{"compound": "α-quartz SiO2(0001) with 9.7 geminal silanols per nm², after adsorbing 2.8 HF per nm²", "system": "1.44 nm² cell", "method": "r2SCAN+rVV10", "mean Bader charge before the modification (surface Si bonded to 1 F of the added atoms) [e]": 3.35, "mean Bader charge after the modification (surface Si bonded to 1 F of the added atoms) [e]": 3.36, "mean length of the intact back bonds to O before the modification (surface Si bonded to 1 F of the added atoms) [Å]": 1.620, "mean length of the intact back bonds to O after the modification (surface Si bonded to 1 F of the added atoms) [Å]": 1.610}
{"compound": "(2×1) Si(100) with H on every dimer atom, one each, after 0.8 nm⁻² of the H is displaced by Br", "system": "1.18 nm² cell", "method": "r2SCAN+rVV10", "mean Bader charge before the modification (surface Si bonded to 1 Br of the added atoms) [e]": 0.68, "mean Bader charge after the modification (surface Si bonded to 1 Br of the added atoms) [e]": 0.50, "mean length of the intact back bonds to Si before the modification (surface Si bonded to 1 Br of the added atoms) [Å]": 2.373, "mean length of the intact back bonds to Si after the modification (surface Si bonded to 1 Br of the added atoms) [Å]": 2.371}